DFT results

crystal	system	theory	remark	result
hexagonal La2O3(0001) hydroxylated to 10.0 OH/nm²	reaction OH* + HCOOH → O2CH* + H2O (surface group's replacement), A = 1.20 nm² per surface cell	RPBE//r2SCAN+rVV10	not checked against measurements; the product isn't quite the equation's	reaction energy with both reactants and products at infinite separation -0.53 eV; energy of the adsorbed products relative to the separated reactants, before desorption -0.62 eV; desorption energy of the gaseous product 0.09 eV
dissociation of adsorbed HCOOH into adsorbed CHOH and O on the Ir(211) surface precovered with 1.6 MeCp ligands per nm²	in-plane cell area 1.82 nm²	RPBE//rev-vdW-DF2	not checked against measurements	reaction energy at infinite separation of the adsorbed species -0.61 eV
dissociation of adsorbed Al(CH3)Cl into Al(CH3)* and Cl* on Al-terminated Ni2Al3(10-11)	-	r2SCAN+rVV10//rev-vdW-DF2	this method puts whole depositions too far uphill	reaction energy at infinite separation of the adsorbed species -0.56 eV
clean Si(001)-(2×1) apart from the reaction site	reaction SiHCl2* → SiHCl* + Cl* (decomposition of an adsorbed fragment; the group's Cl moves to a surface Si atom that is three or more bonds from its site, and its Si atom bonds to a surface Si atom that is two bonds from its site) at the two atoms of one dimer (Si-SiHCl2 and Si-H), A = 2.36 nm² per surface cell	HSE06-D3(BJ)//r2SCAN+rVV10	not checked against measurements; a state with two lone dangling bonds may have a lower, spin-polarized form; the reference surface relaxed to a lower form	reaction energy ΔE -0.48 eV
dissociation of adsorbed HCl into adsorbed Cl and H on Si-terminated TaSi2(10-12) precovered with 5.9 Si per nm²	in-plane cell area 1.53 nm²	r2SCAN+rVV10//rev-vdW-DF2	not checked against measurements; the search may have missed a lower arrangement of the layer	reaction energy at infinite separation of the adsorbed species -1.40 eV
SiCl3F* → SiCl2F* + Cl* elementary reaction on Si-terminated ZrSi2 ((021) facet, axes c < a < b)	-	optB88-vdW//rev-vdW-DF2	not checked against measurements	reaction energy at infinite separation of the adsorbed species -1.50 eV
reaction Hf(CH3O)(MeCp)2(CH3)* + H* → Hf(CH3O)(MeCp)(CH3)* + MeCpH* on Hf/N-terminated HfN(100)	MeCpH: 1-methylcyclopentadiene	rev-vdW-DF2	this method puts whole depositions too far uphill	reaction energy at infinite separation of the adsorbed species -0.26 eV
CH3C(O)CHCHCHCH + O → CH2C(O)CHCHCHCH + OH reaction with all species adsorbed on Pt(111)	-	r2SCAN+rVV10//rev-vdW-DF2	not checked against measurements	reaction energy at infinite separation of the adsorbed species -0.07 eV
the reaction Ru(cymene)(chd)* + O* → Ru(cymene)* + cyclo[CH(O)CH2CH2CHCHCH]* on Ru(10-11)	chd: 1,3-cyclohexadiene, cymene: p-cymene	optB88-vdW//rev-vdW-DF2	this method puts whole depositions too far uphill	reaction energy at infinite separation of the adsorbed species -2.40 eV
Al2SiO5 glass	reaction Al-O + H2 → Al-H + H-O of one molecule with one Al-O bond, a single typical 1.74 Å bond between the attacked Al (bound to 4 O) and the leaving O (bound to 3 Al, angles to the bond 100° and 129°)	r2SCAN+rVV10	this method missed its lab check on reaction energies; a learned potential made the glass; other bonds change too; the search is unsure in glasses with a metal; the attacked bond doesn't fully break	ΔE_rxn (vs. free molecule + empty glass, negative = favourable) 2.22 eV
reaction SiH3Cl* → SiH3* + Cl* on Si-terminated MnP-type RhSi(011) (axes b < a < c) precovered with 8.8 Cl per nm²	in-plane cell area 1.58 nm²	optB88-vdW//rev-vdW-DF2	not checked against measurements	reaction energy at infinite separation of the adsorbed species -0.04 eV
the reaction Ti(CH3)Cl3* → TiCl3* + CH3* on Si/Ti-terminated Ti5Si3(0001)	-	RPBE//rev-vdW-DF2	this method puts whole depositions too far uphill; the program warned about an electronic state	reaction energy at infinite separation of the adsorbed species -1.68 eV
RuAl(110) with 1.0 F per nm² on its terrace	etch step *RuF + *F → RuF2(g) (the Ru is an adatom, and takes F from the terrace), 1.00 nm² cell	RPBE//r2SCAN+rVV10	not checked against measurements; its electronic state is in doubt; r2SCAN+rVV10's magnetism here may be an artefact; the open-shell product is less sure	ΔE to the separated products 3.55 eV; energy cost of releasing the gaseous product from its lowest adsorbed form found 3.40 eV
GeS2 glass	reaction Ge-S + H2S → Ge-SH + H-S of one molecule with one Ge-S bond, min. found across such bonds	r2SCAN on r2SCAN+rVV10 geometries	the same calculation in r2SCAN+rVV10 missed its lab check on reaction energies; a learned potential made the glass; the attacked bond doesn't fully break	ΔE_rxn (vs. free molecule + empty glass, negative = favourable) -0.63 eV
dissociation of adsorbed CHF2 into adsorbed CF2 and H on Rh(100)	-	optB88-vdW//rev-vdW-DF2	not checked against measurements	reaction energy at infinite separation of the adsorbed species -0.47 eV
decomposition of AlH(CH3)2* to AlH(CH3)* + CH3* on Cl-covered Al/Sc-terminated Al3Sc(111) at 8.6 Cl/nm²	in-plane cell area 1.16 nm²	optB88-vdW//rev-vdW-DF2	this method puts whole depositions too far uphill; an adsorbed state may be short-lived	reaction energy at infinite separation of the adsorbed species -0.01 eV
bare β-Mo2N(001)	etch step *NH2 + *NH → *N + NH3(g) (NH3 forming from NH2 and a neighbouring NH; once the site has reacted with 3 HCl), 1.44 nm² cell	rev-vdW-DF2//r2SCAN+rVV10	not checked against measurements; its electronic state is in doubt; r2SCAN+rVV10's magnetism here may be an artefact; the initial surface may have a lower form; the surface is metastable, as it has a lower form	ΔE to the separated products 1.58 eV; reaction energy with the adsorbed products as the final state 0.13 eV
reaction W((CH3)3CN)2(N(CH3)2)2* → W((CH3)3CN)2(CH3NCH2)(N(CH3)2)* + H* on Si-terminated tetragonal WSi2(112)	-	optB88-vdW//rev-vdW-DF2	this method puts whole depositions too far uphill	reaction energy at infinite separation of the adsorbed species -0.01 eV
Si-rich a-SiN:H with 13 at.% H (Si52N56H16 model)	reaction Si-H + H2 → Si-H + H2 of one molecule with one Si-H bond, at one 1.49 Å bond picked for a low transition state, with the attacked Si bonded to 1 H, 2 N and 1 Si, and the leaving H to 1 Si	PBE0-D3(BJ) on r2SCAN+rVV10 geometries	the same calculation in r2SCAN+rVV10 missed its lab check on reaction energies; the glass is a bond-switching model; an exchange, so it measures only a rearrangement of the glass	reaction energy E_rxn (w.r.t. the isolated molecule and bare glass, by-product outgassed, negative if downhill) 0.00 eV
reaction SiHOC(CH3)(CHC(CH3)(O))* → acac* + SiH* on Sc/Si-terminated ScSi(010) (axes c < a < b)	acac: acetylacetonate	RPBE//rev-vdW-DF2	not checked against measurements	reaction energy at infinite separation of the adsorbed species -0.90 eV
splitting of CHCHCHCCH* into CHCCH* + C2H2* on the mixed cobalt/silicon-terminated CoSi2(110) surface	-	RPBE//rev-vdW-DF2	not checked against measurements	reaction energy at infinite separation of the adsorbed species 0.64 eV
amorphous Si3N4 slab bearing 4.3 NH2 and 4.3 NH per square nanometer of surface	etch step (*N)SiF3 + HF(g) → *NH + SiF4(g) (HF breaking the last Si-N back bond; once the site has reacted with 2 HF; the site also has a dative bond to *NH2), reactant geometry at Si: r(Si–F) = 1.61, 1.61, 1.63 Å and r(Si–N) = 1.73, 2.15 Å, scissile bond 1.73 Å, A_cell = 1.16 nm²	rev-vdW-DF2//r2SCAN+rVV10	not checked against measurements; its edge-sharing tetrahedra may be unusually reactive; one patch of a glass that a learned potential made; one site of one small amorphous model; the surface is metastable, as it has a lower form	E_rxn (non-interacting products minus non-interacting reactants) -0.45 eV; reaction energy before product desorption (relative to isolated reactants) -1.04 eV; desorption energy of the gas-phase product 0.60 eV
MoH2(a) + H(a) → MoH(a) + H2(a) on Mo5Si3(110) (Si-terminated)	-	rev-vdW-DF2	this method puts whole depositions too far uphill	reaction energy at infinite separation of the adsorbed species 0.97 eV
elementary step CH3OH* → CH3* + OH* on Mo(110) at an O precoverage of 10.7 nm⁻²	in-plane cell area 1.12 nm²	optB88-vdW//rev-vdW-DF2	not checked against measurements; the layer has a lower arrangement that the search missed	reaction energy at infinite separation of the adsorbed species -1.26 eV